According to transition-state theory on rev-vdW-DF2//r2SCAN+rVV10, the reaction OH* + BuSH → SBu* + H2O (BuSH = butanethiol) on amorphous InGaZnO₄ surface with an OH density of 6.9 nm⁻² (supercell area 1.16 nm², p_gas = 10 Pa) (remark: this method missed its lab check on sticking probabilities; one patch of a glass that a learned potential made; the slab has a lower form) has a kB T² d ln k/dT for the reaction from the adsorbed state at 250 °C of 0.23 eV, a log10 of the rate constant from the adsorbed state in s⁻¹ at 250 °C of 10.4 and a lg of the reactive collision probability at the surface at 250 °C of -1.2. At the r2SCAN level, a Ga atom (bonded to 4 O at 1.82 to 1.93 Å) (the higher in coupling of 2 such) in non-crystalline Ga-Zn oxide of metal composition Ga:Zn = 2:1 (quenched structure 2, no defects) (remark: such values missed their lab check; a learned potential made the glass) shows a ⁷¹Ga quadrupole coupling C_Q (eQV_zz/h) of 25.3 MHz and an EFG asymmetry parameter η of 0.45. According to r2SCAN, a Ga atom (bonded to 5 O; to 4 O without the defect; 3.80 Å from the defect) at an O vacancy holding one H (charge +1; as H on metal; the missing O was bonded to 2 In and 1 Ga; nearest metals In at 1.8 Å, In at 2.0 Å, Ga at 2.8 Å, In at 3.6 Å and Ga at 3.7 Å) in non-crystalline In-Ga oxide of metal composition In:Ga = 1:1 (remark: such values missed their lab check; a learned potential made the glass; includes a lasting rearrangement of the glass) has a ⁷¹Ga quadrupole coupling C_Q (eQV_zz/h) of 18.0 MHz and an EFG asymmetry parameter η of 0.70. At the r2SCAN ΔSCF on r2SCAN+rVV10 geometries level, an F atom (bonded to W; one of 5 alike) of intact adsorbed WF6 on a-Si₃N₄ with 4.3 NH₂ sites and 4.3 NH sites per nm² of surface (surface coverage 0.86 nm⁻²) (remark: not checked against measurements; one small patch, and a learned potential made the glass; the surface is metastable, as it has a lower form; partly dissociated, with a bond stretched by over 18%) shows an initial-state contribution to the fluorine 1s chemical shift from fluorine bonded to tungsten in WF₆ vapour of -2.67 eV. At the r2SCAN level, a Si dangling bond (backed by three O) near the interface of SiO2 on Si0.75Ge0.25(001) strained to Si (3.6 Å into the amorphous SiO2 from interface 2, total charge 0, reaction: Si• + HF → Si-F + H) (remark: one path at one site in one model; the released atom ends up bonded, not free; not checked against measurements) shows an EIS − E(DB⁰) − E(HF, gas) of -0.45 eV, an energy of the transition state with respect to the neutral dangling bond plus free HF of 0.55 eV and an E(separated products) − E(separated reactants) of -1.05 eV. At the PBEsol ΔSCF on r2SCAN+rVV10 geometries level, an N atom (in C2H6N; bonded to 2 C, and to 2 W of the surface) of the adsorbed product of the step Ti(NMe2)4 → Ti(NMe2)3* + NMe2* on pristine tungsten (110) substrate (surface coverage 0.88 nm⁻²) (remark: its lab check passed, but had no case like this; the product may have lower forms) shows a N 1s BE (vs. EF, one-point calibration to experiment) of 398.83 eV. According to HSE06 at r2SCAN's lattice, interstitial H in α-quartz SiO2 [P3221] (charge -1, C1 symmetry, local vibrational mode: the 3rd highest of 3, in a phonon gap) (remark: its lab check passed, but had no case like this) has a mode frequency (harmonic) of 1004 cm^-1. According to ωB97M-V//ωB97X-D3(BJ), the gas-phase dissociation Ag(allyl)⁺ → Ag⁺ + allyl (remark: not checked against measurements; unsure, as CCSD(T) disagrees) has a ΔE_diss(0 K) of 1.56 eV. According to r2SCAN, phosphorus on the Ni sublattice at the Σ3 (112)[11̄0] symmetric tilt grain boundary in NiAl with the CsCl structure (solute coverage 4.98 atoms/nm²) (remark: the solute changed the boundary's structure) has a min. P-Ni interatomic distance, d_min of 2.19 angstrom, a min. P-Al interatomic distance, d_min of 2.43 angstrom, a Bader charge on the phosphorus solute of -1.70 e and an extra boundary-normal displacement of the grains compared with the clean boundary (positive = expansion) of 0.28 angstrom. According to r2SCAN+rVV10, Al–Gd co-doped polar o-phase ZrO₂ (Pca2_1) with Al on 3.12% and Gd on 3.12% of cation sites, compensated by vacancies on 1.56% of O sites (fully relaxed, one Zr₃₀AlGdO₆₃ SQS, uniform switching through the tetragonal P4_2/nmc structure) has a mean anion shift relative to the cation sublattice of 0.482 angstrom and a path-averaged effective charge of an anion of -1.96 e. At the r2SCAN level, the Oᵢ defect in cubic Al [Fm3̄m] (remark: not checked against measurements) shows a relative formation energy of O (most stable site = 0) of 0.00 eV. At the r2SCAN+rVV10 level, polar orthorhombic (Pca21) Hf₀.₅Zr₀.₅O₂ with Ba on 3.12% of the cation sites and compensating vacancies on 1.56% of the O sites (film orientation (001), 0% biaxial strain, Zr₁₆Hf₁₅BaO₆₃ simulation cell, one quasi-random structure) shows an average Bader charge of Ba of 1.53 e, an average Bader charge of Hf of 2.73 e, an average Bader charge of Zr of 2.68 e and an average Bader charge of O of -1.35 e. At the PBE0-D3(BJ)//ωB97X-D3(BJ) level, the gas-phase dissociative ionization e⁻ + HfCl2(OH)2 → HfCl2(OH)⁺ + OH + 2 e⁻ (remark: not checked against measurements) shows a thermodynamic threshold energy at 0 K of 12.91 eV. At the r2SCAN level, the H_O defect in rhombohedral Pb₂ZrTiO₆ [R3m] (site 9b, coordination 1 Ti + 1 Zr, d_avg = 2.05 Å) shows a Bader charge of the H atom in charge state +1 of -0.61 e and a Bader charge of the H atom in charge state -1 of -0.62 e. According to transition-state theory on r2SCAN+rVV10, one neon atom on free-standing single-layer hexagonal BN containing a single boron vacancy (remark: not checked against measurements; rough, by a factor of ten or more; no tunnelling) has a common logarithm of the passage rate in s⁻¹ through one opening from gas at 1 bar and 25 °C of -43.8, a log₁₀ of the preexponential factor A in s⁻¹ for crossing the membrane, per opening, from gas at 25 °C and 1 bar of 5.5, a common logarithm of the passage rate in s⁻¹ through one opening from gas at 1 bar and 400 °C of -16.0 and a log₁₀ of the preexponential factor A in s⁻¹ for crossing the membrane, per opening, from gas at 400 °C and 1 bar of 5.8. At the r2SCAN+rVV10 level, (Lu, Nb):Hf₀.₅Zr₀.₅O₂, antipolar orthorhombic Pbca, Lu/(all cations) = 12.5%, Nb/(all cations) = 12.5% (fully relaxed Hf₁₂Zr₁₂Lu₄Nb₄O₆₄ supercell, one special quasi-random structure) shows an effective coordination number around Lu of 6.8, a mean Lu bond length of 2.225 angstrom, an effective coordination number around Hf of 6.8, a mean Hf bond length of 2.135 angstrom, an effective coordination number around Zr of 6.8 and a mean Zr bond length of 2.146 angstrom. According to r2SCAN+rVV10, one Ne atom in hydrogenated amorphous silicon, with 10% H (modelled as H12Si108) (at one cell's bottleneck, in a ring of 11 Si atoms, centred 1.47 Å from the nearest atom of the undisturbed glass, closest contact Ne to H 2.11 Å) (remark: not checked against measurements; a learned potential made the glass; the top is approximate, as no saddle converged) has an energy barrier for permeation from the gas phase to the highest saddle point on the most favourable path through the glass of 1.38 eV, a migration energy Em (deepest site to the peak of the lowest-barrier path across the glass) of 1.30 eV and a zero-point energy correction to the permeation barrier of 0.03 eV. According to ωB97M-V//ωB97X-D3(BJ), the gas-phase dissociation MoMeF2⁺ → MoF2⁺ + CH3 (remark: not checked against measurements) has a ΔE_diss(0 K) of 2.83 eV. According to ωB97M-V//ωB97X-D3(BJ), gas-phase TeH⁺ production via e⁻ + TeH(NCO) → TeH⁺ + NCO + 2e⁻ (remark: not checked against measurements) has a thermodynamic threshold energy at 0 K of 11.42 eV. At the r2SCAN+rVV10 level, the etch step (*Ge)2Ge(OH)2 + H2O(g) + H2O(g) → (*Ge)Ge(OH)3 + *GeH + H2O(g) (H2O breaking the Ge-Ge back bond, with a second H2O as the proton's relay; once the site has reacted with 1 H2O) on Si0.5Ge0.5(100)-(2×1), with one H on each dimer atom (1.22 nm² cell) (remark: one random arrangement of the alloy) shows a zero-point correction to the activation barrier from the adsorbed state of -0.17 eV, a ZPE correction to the transition-state energy (vs. separated reactants) of 0.04 eV, a ZPE correction to the co-adsorption energy of the two molecules in the pre-reaction state of 0.21 eV and a ΔE_ZPE for the reaction, from isolated reactants to isolated products of 0.00 eV. According to a mean-field microkinetic model on r2SCAN+rVV10//rev-vdW-DF2 (worse than guessing on published processes), thermal ALD of RuSi on Ru/Si-terminated CsCl-type RuSi(110) from RuCl4, then SiH3N(CH3)2 (doses: 10 Pa for 2 s then 100 Pa for 10 s, with 5 s purges) (remark: this model missed its lab check; growth from the precursor alone may be false; some by-products' volatility is assumed; the precursor may be bound too weakly, as this method favours another spin; saturation is unsure, as dense layers rebuild the surface; unlimited, CVD-like growth from an endless supply of gas, off the film's composition, with solid C favoured; the amount may depend on the film's assumed reach; the outcome rests on a by-product's vapour pressure, which is very unsure) has a net Ru growth per cycle at 400 °C of 23 atoms/nm² and a net Si growth per cycle at 400 °C of 34 atoms/nm². According to rev-vdW-DF2, CHNH* → CNH* + H* on the Si-terminated tetragonal MoSi₂(112) surface (remark: this method missed its lab check) has an activation energy (Ea) relative to the adsorbed reactant state of 1.08 eV. According to HSE06, interstitial H near the interface of orthorhombic HfO2(100) on amorphous SiO2 (0.8 Å into the amorphous SiO2 from interface 2, bonded to 1 O at charge +1, bonded to 2 Hf at charge -1) (remark: one site in one model; the H stays a proton, with its electrons on the stack's own atoms; its depth differs with its charge; this method missed its lab check) has a U_eff (q = 0) of -3.12 eV. At the RPBE level, substitutional Si on Mo sites at the MoSi₂(110)/TaN(0001) interface (tetragonal MoSi₂, N-terminated WC-type TaN) (interface area per antisite atom 0.71 nm², commensurate at 4:9 surface cells, 0.1° twist, TaN strains 2.8% / 2.5%) (remark: not checked against measurements; an idealized interface, with no sites tried inside the TaN) shows a ΔE_seg for the lowest-energy segregation site, bulk MoSi₂ substitutional reference (negative = attractive) of -4.72 eV. According to HSE06, cubic InTe [Fm3̄m] (r2SCAN lattice parameters and atomic positions) (remark: without dispersion, so weakly bound layers or chains may lie too far apart) has a resistivity–mean free path product, constant-λ approximation of 12.2 ×10⁻¹⁶ Ω m². According to r2SCAN+SOC + Boltzmann transport with a constant mean free path, SrPd2Ge2 [I4/mmm] (r2SCAN structure) (remark: the same calculation in r2SCAN missed its lab check) has a Hall carrier density at 295 K from the absolute value of the average Hall coefficient of 17.5 ×10²² cm⁻³ and a carrier Hall mobility normalised to a mean free path of 1 nm at 295 K of 0.315 cm2/V·s. According to r2SCAN+rVV10 with HSE06 band edges, the Ag_Mo defect in 2H-MoS₂ (remark: a further charge may be stable; a charge may not be stable) has a max. stable charge state q of 1 e. According to LDA, polar orthorhombic (Pca21) Hf0.5Zr0.5O2 with Sn on 6.25% of the cation sites ((001) film at +2% biaxial strain, one quasi-random Hf15Zr15Sn2O64 cell, single domain, axis 1 the long one and 3 along the polarization as counted from fluorite) (remark: not checked against measurements) has a d33,eff of a clamped film along the film normal of -7.22 pm/V. According to r2SCAN, Ca on Ir's site at the intrinsic stacking fault on (111) in Ir [Fm-3m] has a Bader charge on Ca at the site closest to the fault plane of 1.20 e, a dNN(Ca), site closest to fault plane of 2.768 angstrom, a net atomic charge of Ca from Bader analysis, far from the fault of 1.20 e, a shortest interatomic distance to Ca at a site far from the fault of 2.763 angstrom and a relaxation volume at a bulk-like site far from the fault plane of 5.8 Å³. At the optB88-vdW//rev-vdW-DF2 level, CH₃CH₂C(O)CHCCHCHCH* + O* → CH₃CHC(O)CHCCHCHCH* + OH* on Ru(0001) (remark: the same calculation in rev-vdW-DF2 missed its lab check; the barrier may be too low, as DFT didn't follow the whole path) shows a transition-state energy relative to the separately adsorbed reactants of 1.10 eV. At the ωB97M-V//ωB97X-D3(BJ) level, gaseous YCl2 (name: yttrium dichloride) (remark: not checked against measurements) shows a VIE of 6.65 eV, an adiabatic ionisation potential (AIP) of 6.56 eV, a VEA of 1.42 eV, an adiabatic EA of 1.59 eV and an anion VDE of 1.71 eV. At the r2SCAN level, the Nᵢ–F_O complex in m-HfO₂ (ground-state structure at each charge state q) (remark: the pair may not be bound; not checked against measurements) shows a (0/2+) level relative to the valence band maximum of 1.43 eV, a pressure coefficient of the (+2/0) charge transition level with respect to the valence band edge of 12 meV/GPa and a pressure coefficient of the depth of the (+2/0) charge transition level below the conduction band edge of -7 meV/GPa.